Simulation summary

Q: What does r2SCAN meta-GGA give for Li2Cu3Ag [R-3m]?
A: The elastic shear modulus is 34 GPa and the elastic modulus (E) is 90 GPa.

Q: What does r2SCAN+U give for orthorhombic SmMoO3 [Cmcm, No. 63]?
A: The elastic shear modulus is 84 GPa and the elastic modulus (E) is 220 GPa.

Task: estimate the r2SCAN meta-GGA result for Mn2Co4AlSi [R-3m].
Answer: elastic shear modulus 128 GPa and elastic modulus (E) 321 GPa

Q: What does r2SCAN meta-GGA give for orthorhombic LiZnInAsP [Pmm2, No. 25]?
A: The elastic shear modulus is 39 GPa and the elastic modulus (E) is 98 GPa.

Task: estimate the r2SCAN meta-GGA result for BaGaC3 [P6/mmm].
Answer: elastic shear modulus 50 GPa and elastic modulus (E) 129 GPa

Task: estimate the r2SCAN meta-GGA result for trigonal Cu5S2Cl3 [P3m1, No. 156].
Answer: elastic shear modulus 12 GPa and elastic modulus (E) 33 GPa

Q: What does r2SCAN meta-GGA give for orthorhombic Ca2AsF3 [P2221, No. 17]?
A: The elastic shear modulus is 33 GPa and the elastic modulus (E) is 84 GPa.

Q: What does r2SCAN+rVV10 give for WO3 [P4/nmm]?
A: The elastic shear modulus is 100 GPa and the elastic modulus (E) is 253 GPa.

Q: What does r2SCAN+U give for rhombohedral Cu3AsO3 [R3c, No. 161]?
A: The elastic shear modulus is 6 GPa and the elastic modulus (E) is 15 GPa.

Task: estimate the r2SCAN meta-GGA result for CuAl5S8 [F-43m].
Answer: elastic shear modulus 51 GPa and elastic modulus (E) 130 GPa

Q: What does r2SCAN meta-GGA give for rhombohedral LiCaTiTaO6 [R3, No. 146]?
A: The elastic shear modulus is 68 GPa and the elastic modulus (E) is 175 GPa.

Q: What does DFT (PBEsol) give for trigonal FePd2Be15 [P3m1, No. 156]?
A: The elastic shear modulus is 131 GPa and the elastic modulus (E) is 305 GPa.

Q: What does r2SCAN meta-GGA give for orthorhombic Bi4AsO4Te [Cmmm, No. 65]?
A: The elastic shear modulus is 26 GPa and the elastic modulus (E) is 70 GPa.

Q: What does r2SCAN meta-GGA give for hexagonal Ba4Zn3Ga5 [P-6m2, No. 187]?
A: The elastic shear modulus is 19 GPa and the elastic modulus (E) is 50 GPa.

Q: What does r2SCAN meta-GGA give for orthorhombic AgSbTeO6 [Pna21, No. 33]?
A: The elastic shear modulus is 64.7 GPa and the elastic modulus (E) is 165 GPa.

Q: What does r2SCAN+U give for monoclinic lanthanum nickel manganite?
A: The elastic shear modulus is 82 GPa and the elastic modulus (E) is 211 GPa.